DFT results

Formula & Space group & Case & Theory & Remark & Result \\
\hline
bare GaN(10-10) & - & surface Ga atom (bonded to 3 N, and to Cl of the adsorbate; 0.2 Å below the adsorbate-free surface's top heavy atom; one of 2 alike) beside reacted SiHCl3 (split into Cl2HSi (on Ga and N) and Cl (on Ga)), coverage 1.01 per nm² & r2SCAN on r2SCAN+rVV10 geometries & other products may be lower & Bader charge of Ga (ground state) 1.57 e; Bader charge of Ga (with the core hole, counting its charge) 1.88 e; range of the initial-state Ga 2p3/2 shifts over the like atoms (highest less lowest) 0.30 eV \\
ZrN & Fm-3m & Ga migration by the vacancy mechanism, on N's site, paired with a vacancy of N & DFT (r2SCAN) & - & Bader charge of Ga (at the transition state) -1.10 e; magnetic moment of Ga (at the transition state) 0 μB; relaxation volume (at the transition state) 20.5 Å³; shortest Ga-N distance (at the transition state) 1.99 Å; shortest Ga-Zr distance (at the transition state) 2.46 Å \\
clean (110) surface of GaAs & - & surface Ga atom (bonded to 3 As, and to N of the adsorbate; 0.4 Å below the adsorbate-free surface's top heavy atom) beside intact adsorbed NH3, θ = 0.74 nm⁻² & r2SCAN on r2SCAN+rVV10 geometries & - & Bader charge of Ga (ground state) 0.84 e; Bader charge of Ga (with the core hole, counting its charge) 0.80 e \\
hydroxylated β-Ga2O3(010), with 5.8 terminal OH and 5.8 bridging OH per nm² & - & surface Ga atom (bonded to 4 O, and to F of the adsorbate; 1.9 Å below the adsorbate-free surface's top heavy atom) beside reacted HF (split into F (on Ga) and H2O (with OH from the slab, with no bond to the surface)), coverage 0.73 per nm² & r2SCAN on r2SCAN+rVV10 geometries & other products may be lower & Bader charge of Ga (ground state) 1.99 e; Bader charge of Ga (with the core hole, counting its charge) 2.39 e \\
V₂N & #162 & point defect Ga_N, most favorable crystallographically distinct site & DFT (r2SCAN) & - & Bader charge of Ga -1.15 e; magnetic moment of Ga 0 μB; relaxation volume 15.4 Å³; shortest Ga-V distance 2.29 Å; shortest Ga-N distance 2.90 Å \\
one additional Ga atom in an amorphous SiO₂ network carrying one OH group per six Si atoms & - & defect charge 0, energetically preferred site of each cell, arithmetic mean over cells & DFT (r2SCAN) & the glass is a bond-switching model & Bader charge of Ga 1.10 e; net spin moment 1 μB \\
WC & #187 & Ga diffusion by exchange with a vacancy, on the C sublattice, in a pair with one C vacancy & DFT (r2SCAN) & - & Bader charge of Ga (at the transition state) -0.37 e; magnetic moment of Ga (at the transition state) 0 μB; relaxation volume (at the transition state) 12.1 Å³; shortest Ga-W distance (at the transition state) 2.32 Å; shortest Ga-C distance (at the transition state) 2.86 Å \\
monoclinic ZrO2 & P21/c & Cl on O's site next to Ga on Zr's site, charge -2, on the O site with 3 Zr at 2.05 to 2.16 Å, atom: Ga with 3 O at 1.89 to 2.24 Å, 1 Cl at 2.54 Å and 1 Zr at 2.87 Å, part of the defect & DFT (r2SCAN) & - & Bader charge of Ga (ground state) 0.89 e \\
TaSi₂ & #180 & point defect Ga_Ta & DFT (r2SCAN) & - & Bader charge of Ga 0.33 e; magnetic moment of Ga 0 μB; relaxation volume 2.5 Å³; shortest Ga-Si distance 2.53 Å; shortest Ga-Ta distance 2.91 Å \\
(0001)-oriented wurtzite-phase ZnO, surface-hydroxylated to 5.6 bridging OH groups/nm² & - & Ga atom (in C4H12GaN2; bonded to 2 N, and to 2 O of the surface) of the adsorbed product of the step O-H* + Ga(NMe2)3 → O-Ga(NMe2)2* + HNMe2, θ = 0.92 nm⁻² & r2SCAN on r2SCAN+rVV10 geometries & the slab has an unscreened polarization field; the product may have lower forms & Bader charge of Ga (ground state) 1.76 e; Bader charge of Ga (with the core hole, counting its charge) 2.11 e; adsorbate's gain of Bader electrons with the core hole (which overstates the charge transfer) 0.33 \\